Calculated properties

Q: What does DFT (r2SCAN) give for N at the Ir(111)/3C-SiC(111) coincidence interface with Si-terminated SiC (1 solute per 0.77 nm², 4:3 surface unit cell match, twist angle 30°, SiC strain 1.9% and 1.9%) (remark: not checked against measurements; an idealized interface, with no sites tried inside the SiC; the conductor would break within itself first)?
A: The free-surface segregation energy from an interstitial site in bulk Ir (negative if bound) (solute on the Ir fracture surface) is -3.15 eV.

Task: estimate the PBEsol on r2SCAN geometries result for Si_Al at the unstable stacking fault along the 1/6[11-2] slip path on (111) in aluminium (Fm-3m) (remark: not checked against measurements).
Answer: segregation energy (on the site nearest the fault plane, negative if bound) -0.066 eV

Task: estimate the DFT (r2SCAN) result for substitutional Si (SiRh) in elemental rhodium (Fm-3m).
Answer: Bader charge of Si 0.64 e, magnetic moment of Si 0.0 μB, relaxation volume -1.7 Å³ and shortest Si-Rh distance 2.66 Å

Q: What does r2SCAN ΔSCF on HSE06 geometries give for an Al atom (bonded to 5 O at 1.79 to 2.04 Å; 1.7 Å from the defect's centre; 2.0 Å into the amorphous Al2O3 from the interface) at an O vacancy (charge +2; 0.3 Å into the amorphous Al2O3 from the interface) in a stack of a-ZrO2/a-Al2O3 stack (remark: atoms' shifts narrowly missed their lab check; one small model of the interface; includes a wider rearrangement of the stack; atoms move off their sites; the defect has rebonded away from its first site; the frozen core made Al's shifts 12% off in test molecules; not converged with the cell's size)?
A: The core-level Al 2p binding-energy shift (relative to the same atom without the defect) is 0.35 eV.